DFT results

[PBE] Zn6P3ICl2, 2D sheet (remark: doubtful): ionization potential = 3.88 eV